a-Ga-Zn-O (cation ratio Ga:Zn = 1:2), H atom (of a hydroxyl; nearest O at 0.979 and 1.85 Å; its O has Ga at 1.90 Å (which has 4 O), Ga at 2.24 Å (5 O), Zn at 2.28 Å (4 O)) at interstitial H (charge +1; as a hydroxyl; nearest metals Ga at 2.4 Å, Zn at 2.5 Å, Zn at 2.5 Å, Zn at 2.7 Å and Zn at 2.7 Å)
functional: r2SCAN meta-GGA
remark: such values missed their lab check, which had only other elements; a learned potential made the glass; includes a lasting rearrangement of the glass
NQCC C_Q for ²H: 0.247 MHz
electric field gradient asymmetry parameter: 0.06

gaseous GeMe(OMe)2, name: dimethoxo(methyl)germanium
functional: G0W0@ωB97X-D3(BJ)//ωB97X-D3(BJ)
remark: not checked against measurements
ionization energy of occupied level 7, counted from the highest, degenerate levels grouped: 11.9 eV
ionization energy of occupied level 8, counted from the highest, degenerate levels grouped: 12.6 eV
ionization energy of occupied level 9, counted from the highest, degenerate levels grouped: 13.1 eV
ionization energy of occupied level 10, counted from the highest, degenerate levels grouped: 14.3 eV
ionization energy of occupied level 11, counted from the highest, degenerate levels grouped: 14.5 eV
ionization energy of occupied level 12, counted from the highest, degenerate levels grouped: 15.0 eV

an extra W atom in amorphous GeSe, mean over cells' lowest sites
functional: r²SCAN+rVV10 on r²SCAN geometries
remark: not checked against measurements; a learned potential made the glass; inside a band
charge-state transition level (6+/5+) referenced to the VBM: -0.34 eV
charge-state transition level (5+/4+) referenced to the VBM: -0.31 eV
charge-state transition level (4+/3+) referenced to the VBM: -0.23 eV

a-In-Zn-O (cation ratio In:Zn = 2:1), O atom (bonded to 4 In; 3.16 Å from the defect) at an O vacancy holding one H (charge +1; as H on metal; the missing O was bonded to 4 In; nearest metals In at 1.9 Å, In at 2.4 Å, In at 2.4 Å, In at 2.8 Å and Zn at 3.5 Å)
functional: r2SCAN meta-GGA
remark: not checked against measurements; a learned potential made the glass; without the cell's charged background, about 0.2 eV higher per unit of positive charge; with the core hole its sign may differ
initial-state O 1s binding energy relative to the average for oxygen in the defect-free film: -0.35 eV
initial-state O 1s core-level shift (CLS) from the same atom's binding energy in the pristine structure: 0.04 eV

Si36O75H6 model of amorphous SiO2 with a 1:6 OH-to-Si ratio, reaction Si-O + HBr → Si-Br + H-O of one molecule with one Si-O bond, at the bond with the lowest transition state found
functional: r²SCAN on r²SCAN+rVV10 geometries
remark: barely checked against measurements; the glass is a bond-switching model; probably about 0.2 eV too low, to judge by coupled cluster on molecules; a higher saddle may lie on the way
barrier height from the molecule's lowest-energy configuration adjacent to the bond: 1.13 eV

hydroxylated monoclinic ZrO2(-111), with 4.5 bridging OH per nm², O atom (bonded to N, and to Zr of the surface) of intact adsorbed N2O, coverage 0.75 per nm²
functional: r²SCAN ΔSCF on r²SCAN+rVV10 geometries
remark: not checked against measurements; less sure, as electrons probably drifted into a level that the hole pulls down
EB(O 1s) − EB(O 1s, O bonded to N in N2O gas): -1.28 eV
screening contribution to the O 1s binding energy shift with respect to O bound to N in gaseous N2O: -1.75 eV

cubic Y2O3 [Ia-3], Al on Y's site next to a vacancy of O, charge +1, spin 1/2, on the Y site with 6 O at a mean 2.28 Å, about C1 symmetry, nucleus: Al with 4 O at 1.83 to 1.88 Å, part of the defect, 3.72 Å from the atom with the most spin
functional: r²SCAN on HSE06 geometries
remark: the isotropic part lacks core polarization
isotropic component of the aluminum-27 hyperfine interaction: -4.27 MHz
axial part b of the aluminum-27 hyperfine interaction (A∥ = A_iso + 2b): 0.75 MHz

a-InGaZnO (In:Ga:Zn = 5:1:3), Zn atom (bonded to 4 O at 1.91 to 1.98 Å), defect-free, quenched sample 5
functional: LAK on r²SCAN geometries
remark: such values missed their lab check; a learned potential made the glass
⁶⁷Zn C_Q: 13.6 MHz

a-In-Ga-O (cation ratio In:Ga = 1:5), O atom (bonded to 3 Ga; 3.01 Å from the defect) at interstitial H (charge -1; as a hydroxyl; nearest metals Ga at 2.6 Å, In at 2.7 Å, Ga at 2.8 Å, Ga at 2.9 Å and Ga at 3.2 Å)
functional: r2SCAN meta-GGA
remark: not checked against measurements; a learned potential made the glass; metals trap two of the electrons, and in HSE06 such forms are almost never as stable as charge +1; includes a lasting rearrangement of the glass; without the cell's charged background, about 0.2 eV higher per unit of positive charge; with the core hole its sign may differ
initial-state O 1s binding energy relative to the average for oxygen in the defect-free film: 0.41 eV
initial-state O 1s core-level shift (CLS) from the same atom's binding energy in the pristine structure: -0.05 eV

the aqueous cleavage of the Sn-O bond of Sn(OH)3-OIn(OH)2(H2O) (a cluster model of an oxide of In, Ga, Zn or Sn, such as IGZO or ITO) by H2O2 (keeping its O-O bond), 3 further explicit waters, etchant at 1 mol/L, a path on which the metal first binds the new group
functional: r²SCAN-D4/SMD//B3LYP-D4
remark: this method missed its lab check; the change with temperature is unreliable; the metal has fewer neighbors than in many solids, so may react far more easily than its film; the metal may hold too few waters; ωB97M-V's barriers on metals are below measured ones; forms with a further bridge, which can be much lower, were left out
decadic logarithm of the Eyring–Polanyi rate per bond in s⁻¹ at 80 °C with etchant at 1 mol dm⁻³: 5.1

thermal (plasma-free) ALD of W on W(110), WF6 + H2 chemistry, doses: 10 Pa for 2 s then 100 Pa for 10 s, with 5 s purges
functional: a mean-field microkinetic model on r²SCAN+rVV10//rev-vdW-DF2 (worse than guessing on published processes)
remark: this model missed its lab check
ALD window lower temperature limit, 50–400 °C scan: 275 °C
atomic layer deposition window, upper temperature (scanned 50–400 °C): 400 °C

diamond cubic silicon, Sn(Si)–Te(Si) pair, net spin 1 μB at charge +1 and 0 μB at charge 0
functional: HSE06 hybrid DFT
remark: depends on the cell's size; such barriers missed their lab check, and real ones can be far lower
classical electron capture barrier at charge +1 from the configuration coordinate diagram: 0.35 eV
ΔEb for e⁻ capture (Marcus), initial charge state +1: 0.17 eV

c-boron nitride, Ti(B) defect, net spin 1 μB at charge 0 and 2 μB at charge -1
functional: HSE06 hybrid DFT
mass-weighted lattice relaxation ΔQ between the 0 and -1 charge states: 0.47 amu^½ Å
maximum atomic displacement between charge states 0 and -1: 0.05 Å

substitutional Ge at the Ga dangling-bond site (three N neighbours) near the interface between Si3N4 and the polar faces of Al0.25Ga0.75N, 0.6 Å into the Al0.25Ga0.75N from interface 1, the metal face, (0001), of Al0.25Ga0.75N against Si3N4
functional: HSE06 hybrid DFT
remark: one site in one model
net spin magnetic moment in charge state -2: 0.00 μB
distance from the Ge atom to its nearest bonded neighbor, N, in the -2 charge state: 2.063 Å
intrinsic atomic orbital (IAO) partial charge of Ge in charge state -2: 0.55 e

gaseous SnMe3(CH2tBu), name: trimethyl(neopentyl)tin
functional: binary-encounter-Bethe (BEB) theory on G0W0 levels//ωB97X-D3(BJ)
remark: this method missed its lab check
maximum total EI cross section: 29.1 Å²

a-InGaZnO (In:Ga:Zn = 1:3:6), Ga atom (with a share of the trapped electrons; neighbours O at 1.86, 1.87 and 1.94 Å; nearest metal Ga at 2.47 Å; 3.95 Å from the defect) at interstitial H (charge -1; as a hydroxyl; nearest metals Zn at 2.4 Å, In at 2.6 Å, Ga at 2.6 Å, Ga at 2.6 Å and Zn at 2.7 Å)
functional: LAK ΔSCF on r²SCAN geometries
remark: not checked against measurements; a learned potential made the glass; metals trap two of the electrons, and in HSE06 such forms are almost never as stable as charge +1; without the cell's charged background, about 0.2 eV higher per unit of positive charge
ΔBE(Ga 2p) relative to the Ga mean in the defect-free film: -0.94 eV